Calculations on Mg4Pd3As [R-3m] with r2SCAN meta-GGA yield a unscreened plasma energy of free electrons of 5.53 eV, a lowest plasmon of 13.60 eV, a plasmonic quality −ε1/ε2 at 633 nm of 0.53, a sunlight absorbed by an opaque piece of 33 %, a daylight through a 10 nm film of 26 % and a width of hyperbolic range of 0.00 eV.